When NiO2Zn (space group #166) is calculated with r2SCAN+U, the theoretical density is 6.86 g cm⁻³ and the energy relative to the most stable decomposition products is 61 meV atom⁻¹.
We ran DFT (PBEsol) on Cs4Au3I13 (space group Im-3) and found that its theoretical density is 5.42 g cm⁻³.
We ran DFT (r2SCAN) on FeNaSe2 (space group #26) and found that its theoretical density is 3.67 g cm⁻³ and its cohesive energy per atom is 3.44 eV per atom.
When B2Hf4O11 (space group #1) is calculated with DFT (PBE), the theoretical density is 6.77 g cm⁻³, the energy relative to the most stable decomposition products is 27 meV atom⁻¹ and the cohesive energy per atom is 7.38 eV per atom.
When Li4MoO5 (space group #79) is calculated with DFT (r2SCAN), the theoretical density is 3.82 g cm⁻³, the energy relative to the most stable decomposition products is 32 meV atom⁻¹ and the cohesive energy per atom is 4.88 eV per atom.
When Mn3O12Sr5 (space group #148) is calculated with r2SCAN+U, the theoretical density is 4.76 g cm⁻³, the energy relative to the most stable decomposition products is 108 meV atom⁻¹ and the D(EF) is 0.13 per eV per atom.
We ran DFT (r2SCAN) on PaSnTc2 (space group #225) and found that its theoretical density is 12.20 g cm⁻³, its cohesive energy per atom is 5.78 eV per atom and its D(EF) is 0.71 per eV per atom.
When Br2Cl2KMn (space group #148) is calculated with DFT (PBE), the theoretical density is 2.91 g cm⁻³, the energy relative to the most stable decomposition products is 16 meV atom⁻¹ and the cohesive energy per atom is 2.93 eV per atom.
We ran DFT (r2SCAN) on CdCsLuS3 (space group #63) and found that its theoretical density is 5.06 g cm⁻³ and its energy relative to the most stable decomposition products is 19 meV atom⁻¹.
We ran DFT (PBE) on C14 HfMn2 and found that its theoretical density is 11.32 g cm⁻³, its energy relative to the most stable decomposition products is -96 meV atom⁻¹, its cohesive energy per atom is 4.98 eV per atom and its D(EF) is 1.20 per eV per atom.
When CeNiP (space group P63/mmc) is calculated with DFT (r2SCAN), the theoretical density is 7.08 g cm⁻³, the energy relative to the most stable decomposition products is 7 meV atom⁻¹, the cohesive energy per atom is 5.27 eV per atom and the D(EF) is 0.74 per eV per atom.
When FeO4V (P-1) is measured, the density is 3.6 g/cm³. When FeO4V (space group #215) is calculated with r2SCAN+U, the theoretical density is 3.97 g cm⁻³.
When AuCuI2 (space group #12) is calculated with r2SCAN+rVV10, the theoretical density is 7.36 g cm⁻³, the energy relative to the most stable decomposition products is 42 meV atom⁻¹ and the cohesive energy per atom is 2.81 eV per atom.
When Bi2Se2Te (R-3m) is measured, the density is 7.94 g/cm³ (tetradymite structure, from X-ray cell). When tetradymite-type Bi2Se2Te is calculated with r2SCAN+D4, the theoretical density is 7.48 g cm⁻³ and the energy relative to the most stable decomposition products is 41 meV atom⁻¹.
We ran r2SCAN+rVV10 on KNbO8V2 (space group #62) and found that its theoretical density is 3.74 g cm⁻³, its energy relative to the most stable decomposition products is 20 meV atom⁻¹ and its cohesive energy per atom is 6.02 eV per atom.
We ran DFT (r2SCAN) on F6LiMn2 (space group #5) and found that its theoretical density is 3.80 g cm⁻³, its energy relative to the most stable decomposition products is 6 meV atom⁻¹ and its cohesive energy per atom is 4.43 eV per atom.
When H2O6P2Zr (space group #164) is calculated with r2SCAN+rVV10, the theoretical density is 3.08 g cm⁻³ and the cohesive energy per atom is 5.50 eV per atom.
We ran DFT (r2SCAN) on As2MnO2Sr2Zn2 (space group #139) and found that its theoretical density is 5.67 g cm⁻³, its energy relative to the most stable decomposition products is 4 meV atom⁻¹, its cohesive energy per atom is 3.92 eV per atom and its D(EF) is 0.06 per eV per atom.
We ran r2SCAN+U+rVV10 on Br3InMn (space group #62) and found that its theoretical density is 4.81 g cm⁻³ and its energy relative to the most stable decomposition products is -2 meV atom⁻¹.
We ran DFT (PBE) on BaZn(CO3)2 (space group R-3c) and found that its theoretical density is 4.15 g cm⁻³, its energy relative to the most stable decomposition products is 19 meV atom⁻¹ and its cohesive energy per atom is 5.57 eV per atom.
We ran DFT (r2SCAN) on O2TiZr5 (space group #5) and found that its theoretical density is 6.45 g cm⁻³, its energy relative to the most stable decomposition products is 45 meV atom⁻¹, its cohesive energy per atom is 6.34 eV per atom and its D(EF) is 0.73 per eV per atom.
In experiments on Hg2Cl2 (I4/mmm), the cohesive energy is 631.21 kJ/mol, or 1.6355 eV per atom (298 K). In experiments on Hg2Cl2 (tetragonal, I4/mmm), the density is 7.16 g/cm³ (298 K). When ClHg (space group #71) is calculated with r2SCAN+rVV10, the theoretical density is 7.32 g cm⁻³ and the cohesive energy per atom is 1.77 eV per atom.
We ran DFT (r2SCAN) on Ca2MoO6Sr (space group #14) and found that its theoretical density is 4.38 g cm⁻³, its energy relative to the most stable decomposition products is 84 meV atom⁻¹ and its cohesive energy per atom is 5.73 eV per atom.
When CuNaO4Pd2 (space group #131) is calculated with DFT (r2SCAN), the theoretical density is 6.95 g cm⁻³, the energy relative to the most stable decomposition products is -18 meV atom⁻¹, the cohesive energy per atom is 4.00 eV per atom and the D(EF) is 0.12 per eV per atom.
We ran DFT (r2SCAN) on LaMnSiN3 (space group Cm) and found that its theoretical density is 5.53 g cm⁻³, its energy relative to the most stable decomposition products is 118 meV atom⁻¹ and its cohesive energy per atom is 5.54 eV per atom.
When H4ScV (space group #123) is calculated with DFT (r2SCAN), the theoretical density is 3.63 g cm⁻³, the energy relative to the most stable decomposition products is 13 meV atom⁻¹, the cohesive energy per atom is 3.51 eV per atom and the D(EF) is 0.11 per eV per atom.
We ran DFT (r2SCAN) on AlCeNi2 (space group #194) and found that its theoretical density is 7.07 g cm⁻³, its cohesive energy per atom is 4.71 eV per atom and its D(EF) is 0.758 per eV per atom.
When InLiMg2Se4 (space group #31) is calculated with r2SCAN+rVV10, the theoretical density is 3.88 g cm⁻³, the energy relative to the most stable decomposition products is 13 meV atom⁻¹ and the cohesive energy per atom is 3.58 eV per atom.
Experimentally, BaS (Fm-3m) has a cohesive energy of 4.7 eV per atom (from formation heats). Experimentally, BaS (cubic, Fm-3m) has a density of 4.3 g/cm³ (293 K). We ran DFT (r2SCAN) on B2 BaS and found that its theoretical density is 4.99 g cm⁻³, its energy relative to the most stable decomposition products is 190 meV atom⁻¹ and its cohesive energy per atom is 4.73 eV per atom.
Experimentally, Mo6PbS8 (R-3) has a density of 6.18 g/cm³ (Chevrel). We ran DFT (PBE) on Mo6PbS8 (space group #148) and found that its theoretical density is 5.98 g cm⁻³, its energy relative to the most stable decomposition products is 27 meV atom⁻¹, its cohesive energy per atom is 5.04 eV per atom and its D(EF) is 0.77 per eV per atom.
When AuCu3-type Pd3Y is calculated with DFT (r2SCAN), the theoretical density is 9.87 g cm⁻³, the cohesive energy per atom is 4.99 eV per atom and the D(EF) is 0.31 per eV per atom.
When Mn2NZr (space group #129) is calculated with r2SCAN+rVV10, the theoretical density is 6.77 g cm⁻³, the energy relative to the most stable decomposition products is 54 meV atom⁻¹, the cohesive energy per atom is 5.38 eV per atom and the D(EF) is 0.55 per eV per atom.